Zn2Rh3Sb (11-20) [P-3m1, trigonal], 6.5 Å thin film by HSE → electron work function 4.63 eV
Al3Pt2Sr2 (0 0 1) [C2/m, monoclinic], 6.5 Å thin film by LDA → electron work function 3.34 eV
Fe3Ir, (100) film, about 8 Å thick ({0001} on the underlying hexagonal axes), with Mn for the outermost Fe by GGA-PBEsol (remark: doubtful) → electron work function 5.31 eV
GaZnFe4 (1 1 0) [C2/m, monoclinic], 3.5 Å thin film by r²SCAN → electron work function 3.75 eV
ZnRh2Y2 (0 1 0) [C2/c, monoclinic], 10.6 Å thin film by HSE → electron work function 3.25 eV
Sc3Co2Pd [P4/mmm], (110) surface, 4.4 Å film by GGA-PBEsol → electron work function 3.44 eV
Ga2Ti2Hf (1 0 0) [P4/mbm, tetragonal], 7.2 Å thin film by SG4 → electron work function 3.90 eV
CuAgMg (0 0 1) [P4/nmm, tetragonal], 10.0 Å thin film by GGA-PBEsol → electron work function 4.22 eV
GaZnAu2Sr (1 0 0) [I-4m2, tetragonal], 12.9 Å thin film by TASK → electron work function 3.16 eV
InSr3O (10-10) [P63/mmc, hexagonal], 12.6 Å thin film by WC → electron work function 2.14 eV
Cu9Ag (1 0 1) [P4/mmm, tetragonal], 5.1 Å thin film by HSE → electron work function 4.29 eV
SnInCu, (101) slab, ~11 Å thick ({111} of the parent cubic lattice), outermost In replaced by Au by v2-sregTM → electron work function 4.54 eV